Computed values

Calculations on hydrogen interstitial defect in amorphous In-Ga-Zn oxide of metal composition In:Ga:Zn = 3:1:1 (charge +1, hydroxyl O bonded to In at 2.14, 2.34 and 2.43 Å, next O at 2.37 Å from H) with r²SCAN (remark: a learned potential made the glass; this method's wavenumbers just missed their lab check) yield an O-H stretching mode frequency (harmonic) of 3705 1/cm, an O–H bond distance of 0.969 Å and a Bader charge of the hydrogen atom of 0.59 e.

Calculations on interstitial H in amorphous In-Ga-Zn oxide (In:Ga:Zn = 5:1:6) (charge -1, as a hydroxyl whose O is bonded to Zn at 1.99 Å, Zn at 2.05 Å, with the next O 2.54 Å from H) with r²SCAN (remark: a learned potential made the glass; this method's wavenumbers just missed their lab check) yield an O-H stretching mode frequency (harmonic) of 3574 1/cm, an O–H bond distance of 0.969 Å and a Bader charge of the hydrogen atom of 0.49 e.

Calculations on amorphous InGaZnO$_{4}$ containing an H_i defect (charge +1, H bonded to an O whose neighbours are Zn at 1.95 Å, In at 2.11 Å, In at 2.41 Å, next O at 1.81 Å from the H) with r²SCAN (remark: a learned potential made the glass; this method's wavenumbers just missed their lab check) yield an O-H stretching mode frequency (harmonic) of 3452 1/cm, an O–H bond distance of 0.979 Å and a Bader charge of the hydrogen atom of 0.60 e.

Calculations on hydrogen interstitial defect in a-In-Ga-O, In/Ga = 1/1 (charge -1, hydroxyl O bonded to In at 2.14, 2.19 and 2.34 Å, next O at 1.54 Å from H) with r²SCAN (remark: a learned potential made the glass; this method's wavenumbers just missed their lab check) yield an O-H stretching mode frequency (harmonic) of 2631 1/cm, an O–H bond distance of 1.020 Å and a Bader charge of the hydrogen atom of 0.62 e.